Calculations on SnNb2O6 (C2/c) with DFT-PBE yield a ΔE_f of -2.4 eV atom⁻¹.
Calculations on Ba₃CoO₃I₂ (#187) with the learned potential PET-OMATPES, at its own relaxed structure and not DFT's yield a V_0 (MLIP-relaxed structure) of 26.92 Å^3/atom, a MLFF-predicted E_form after MLFF relaxation of -2.312 eV atom⁻¹ and a MLIP energy above competing phases (MLIP-relaxed structures) of 6 meV per atom.
Calculations on Mn₅TiN₄ (#123) with DFT-r2SCAN yield a ρ of 5.95 g/cm^3, a formation energy with respect to competing phases of 12 meV per atom, an E_coh of 4.82 eV atom⁻¹ and a density of states at the Fermi level of 0.37 per eV per atom.
Calculations on BaMnFe₄O₈ (#189) with r²SCAN+U yield an average volume per atom of 13 Å^3/atom.
With DFT-r2SCAN, we obtain for MgFe2PdO6 (R3) a r²SCAN-calculated μ_0M_s of 0.00 T.
With HSEsol, we obtain for BaCdS₂ (#62) a calculated bandgap of 2.8 eV.
With DFT-r2SCAN, we obtain for CaMg2F6 (P-31m) a B_0 of 82 GPa, an elastic shear modulus of 40 GPa and a Young's modulus of elasticity of 103 GPa.
Calculations on YCo₂Ni₃Si₃ (#63) with DFT-r2SCAN yield a ΔE_f of -0.6 eV atom⁻¹.
Calculations on Ca₂Pd₆Ge (#225) with DFT-r2SCAN yield a ρ of 8.10 g/cm^3, a formation energy with respect to competing phases of 19 meV per atom, an E_coh of 4.31 eV atom⁻¹ and a density of states at the Fermi level of 0.32 per eV per atom.
With r²SCAN+rVV10, we obtain for ordered RuSe₁.₅S₀.₅ (#4) a ΔE_f of -0.6 eV atom⁻¹.
With DFT-PBE, we obtain for ScAg₂Al (#225) a ΔE_f of -0.3 eV atom⁻¹.
Calculations on Li₄CoFe₃O₈ (#166) with DFT-r2SCAN yield a highest magnetic moment on any atom of 3.89 μ_B, a saturation magnetization of 0.00 T and an energy gain of the FM state over the most stable alternative spin configuration of -5.3 meV per magnetic atom.